Computed values

Q: What does rVV10 give for Re1 S2 Se2 V1 (No. 187)?
A: The cell volume per atom is 19 Å³ per atom.

Task: estimate the PET-MAD-S 1.6 (machine-learned potential) result for Ir1 Ti8 (No. 139) (at 4 GPa).
Answer: cell volume per atom 16 Å³ per atom

Q: What does DFT-PBEsol give for CoAu3Cu (C2/c) (remark: not the ground state)?
A: The cell volume per atom is 15 Å³ per atom.

Q: What does DFT-PBEsol give for Ba2Ir3O8 (C2/m)?
A: The cell volume per atom is 15 Å³ per atom.

Task: estimate the SevenNet-0 (machine-learned potential) result for Au4 Ca5 Pb1 (No. 123).
Answer: cell volume per atom 26 Å³ per atom

Q: What does DFT-PBEsol give for Ca2GeSe4 (P21/m)?
A: The cell volume per atom is 25 Å³ per atom.

Task: estimate the DFT-HSE06 result for Cd3 Rh2 (No. 164).
Answer: cell volume per atom 19 Å³ per atom

Q: What does MACE-MPA-0 (machine-learned potential) give for Fe2 Mo1 Pt3 (No. 123) (-1.6% (001) biaxial strain)?
A: The cell volume per atom is 14 Å³ per atom.